Task: estimate the r2SCAN+rVV10 result for a shorted capacitor of tetragonal (P4mm) KNbO3 (001) between VN(001) electrodes (17 cation planes thick, ending in KO, rock-salt VN strained to fit the film, abrupt single-domain model, polarity named as it started, planes counted from the interface that the polarization points away from) (remark: not checked against measurements; the film lost most of its polarization as it relaxed).
Answer: mean cation Bader charge q<sub>Bader</sub> in cation plane 7 0.83 e, mean cation Bader charge q<sub>Bader</sub> in cation plane 8 2.80 e, mean cation Bader charge q<sub>Bader</sub> in cation plane 9 0.83 e, mean cation Bader charge q<sub>Bader</sub> in cation plane 10 2.79 e, mean cation Bader charge q<sub>Bader</sub> in cation plane 11 0.83 e and mean cation Bader charge q<sub>Bader</sub> in cation plane 12 2.80 e

Task: estimate the r2SCAN+rVV10 result for an MFM capacitor at V = 0 (film: Pca21 Hf<sub>0.5</sub>Zr<sub>0.5</sub>O<sub>2</sub> (001), both electrodes: TiN (111) with Ti termination) (8 cation planes thick, ordered alloy, rock-salt TiN strained to fit the film, abrupt single-domain model, polarization counted from cubic fluorite, with 1 O added for each outermost cation at its top interface, polarized away from the top interface, planes counted from the interface that the polarization points away from) (remark: not checked against measurements; the film became distorted at an interface).
Answer: mean cation Bader charge q<sub>Bader</sub> in cation plane 7 2.54 e and mean cation Bader charge q<sub>Bader</sub> in cation plane 8 1.97 e

Task: estimate the r2SCAN+rVV10 result for the NiSi<sub>2</sub>(001)/Pca2_1-ZrO<sub>2</sub>(001)/NiSi<sub>2</sub>(001) junction in short circuit with Ni termination of both electrodes (8 cation planes thick, fluorite-type NiSi2 strained to fit the film, abrupt single-domain model, polarization counted from cubic fluorite, planes counted from the interface that the polarization points away from) (remark: not checked against measurements; the electrode is strained by up to 5.8%).
Answer: mean cation Bader charge q<sub>Bader</sub> in cation plane 7 2.68 e and mean cation Bader charge q<sub>Bader</sub> in cation plane 8 2.46 e

Task: estimate the r2SCAN+rVV10 result for tetragonal-phase (P4mm) PbZr<sub>0.5</sub>Ti<sub>0.5</sub>O<sub>3</sub>(001) with IrO<sub>2</sub>-terminated SrIrO<sub>3</sub>(001) top and bottom contacts shorted together (17 cation planes thick, ending in PbO, ordered alloy, cubic perovskite SrIrO3 strained to fit the film, abrupt single-domain model, planes counted from the interface that the polarization points away from) (remark: not checked against measurements).
Answer: mean cation Bader charge q<sub>Bader</sub> in cation plane 7 1.40 e, mean cation Bader charge q<sub>Bader</sub> in cation plane 8 2.46 e, mean cation Bader charge q<sub>Bader</sub> in cation plane 9 1.40 e, mean cation Bader charge q<sub>Bader</sub> in cation plane 10 2.46 e, mean cation Bader charge q<sub>Bader</sub> in cation plane 11 1.40 e and mean cation Bader charge q<sub>Bader</sub> in cation plane 12 2.46 e

Q: What does r2SCAN+rVV10 give for a shorted capacitor of wurtzite AlN (0001) between Mo(111) electrodes (8 cation planes thick, bcc Mo strained to fit the film, abrupt single-domain model, planes counted from the interface that the polarization points away from) (remark: not checked against measurements; an electrode reconstructed)?
A: The mean cation Bader charge q<sub>Bader</sub> in cation plane 7 is 2.39 e and the mean cation Bader charge q<sub>Bader</sub> in cation plane 8 is 2.07 e.

Q: What does r2SCAN+rVV10 give for an orthorhombic (Pca2_1) Hf<sub>0.5</sub>Zr<sub>0.5</sub>O<sub>2</sub>(001) ferroelectric capacitor with Pt(111) electrodes at zero bias (8 cation planes thick, ordered alloy, fcc Pt strained to fit the film, abrupt single-domain model, polarization counted from cubic fluorite, polarized from bottom to top, with one O moved from the film's outermost layer into the electrode at the bottom interface, one per 53 Å², neutral cell, planes counted from the interface that the polarization points away from) (remark: not checked against measurements; the electrode is strained by up to 5.7%; an electrode reconstructed)?
A: The mean cation Bader charge q<sub>Bader</sub> in cation plane 7 is 2.67 e and the mean cation Bader charge q<sub>Bader</sub> in cation plane 8 is 2.50 e.

Q: What does r2SCAN+rVV10 give for a short-circuited ZrN(111)/GaN(0001)/ZrN(111) capacitor with a wurtzite film and Zr-terminated electrodes (thickness: 8 cation planes, electrodes: ZrN (B1) strained to the film, model: abrupt single-domain, plane numbering: along P) (remark: not checked against measurements)?
A: The mean cation Bader charge q<sub>Bader</sub> in cation plane 7 is 1.25 e and the mean cation Bader charge q<sub>Bader</sub> in cation plane 8 is 0.89 e.

Q: What does r2SCAN+rVV10 give for wurtzite Ga<sub>0.67</sub>Sc<sub>0.33</sub>N(0001) sandwiched between short-circuited N-terminated MoN(0001) electrodes (8 cation planes thick, ordered alloy with zigzag chains of the rarer cation, NiAs-type MoN strained to fit the film, abrupt single-domain model, planes counted from the interface that the polarization points away from) (remark: not checked against measurements; an electrode reconstructed)?
A: The mean cation Bader charge q<sub>Bader</sub> in cation plane 7 is 1.70 e and the mean cation Bader charge q<sub>Bader</sub> in cation plane 8 is 1.73 e.

Q: What does r2SCAN+rVV10 give for an orthorhombic (Pca2_1) Hf<sub>0.5</sub>Zr<sub>0.5</sub>O<sub>2</sub>(001) ferroelectric capacitor with Mo(110) electrodes at zero bias (8 cation planes thick, ordered alloy, bcc Mo strained to fit the film, abrupt single-domain model, polarization counted from cubic fluorite, polarized from bottom to top, with one O moved from the film's outermost layer into the electrode at the bottom interface, one per 79 Å², neutral cell, planes counted from the interface that the polarization points away from) (remark: not checked against measurements; the moved atom left the layer that it was put in)?
A: The mean cation Bader charge q<sub>Bader</sub> in cation plane 7 is 2.66 e and the mean cation Bader charge q<sub>Bader</sub> in cation plane 8 is 2.27 e.

Task: estimate the r2SCAN+rVV10 result for a short-circuited NbN(111)/ZnO(0001)/NbN(111) capacitor with a wurtzite film and Nb-terminated electrodes (8 cation planes thick, rock-salt NbN strained to fit the film, single domain, planes counted from the interface that the polarization points away from) (remark: not checked against measurements; an interface reacted).
Answer: mean cation Bader charge q<sub>Bader</sub> in cation plane 7 0.90 e and mean cation Bader charge q<sub>Bader</sub> in cation plane 8 0.32 e

Q: What does r2SCAN+rVV10 give for a shorted capacitor of tetragonal (P4mm) PbTiO3 (001) between TiN(001) electrodes (17 cation planes thick, ending in PbO, rock-salt TiN strained to fit the film, abrupt single-domain model, planes counted from the interface that the polarization points away from) (remark: not checked against measurements; the electrode is strained by up to 8.1%)?
A: The mean cation Bader charge q<sub>Bader</sub> in cation plane 7 is 1.42 e, the mean cation Bader charge q<sub>Bader</sub> in cation plane 8 is 2.28 e, the mean cation Bader charge q<sub>Bader</sub> in cation plane 9 is 1.43 e, the mean cation Bader charge q<sub>Bader</sub> in cation plane 10 is 2.28 e, the mean cation Bader charge q<sub>Bader</sub> in cation plane 11 is 1.43 e and the mean cation Bader charge q<sub>Bader</sub> in cation plane 12 is 2.28 e.

Task: estimate the r2SCAN+rVV10 result for a shorted capacitor of tetragonal (P4mm) BaTiO3 (001) between V(001) electrodes (16 cation planes thick, ending in TiO2 below and BaO above, bcc V strained to fit the film, abrupt single-domain model, polarized away from the top interface, planes counted from the interface that the polarization points away from) (remark: not checked against measurements; the electrode is strained by up to 5.9%).
Answer: mean cation Bader charge q<sub>Bader</sub> in cation plane 7 1.56 e, mean cation Bader charge q<sub>Bader</sub> in cation plane 8 2.28 e, mean cation Bader charge q<sub>Bader</sub> in cation plane 9 1.56 e, mean cation Bader charge q<sub>Bader</sub> in cation plane 10 2.28 e, mean cation Bader charge q<sub>Bader</sub> in cation plane 11 1.56 e and mean cation Bader charge q<sub>Bader</sub> in cation plane 12 2.28 e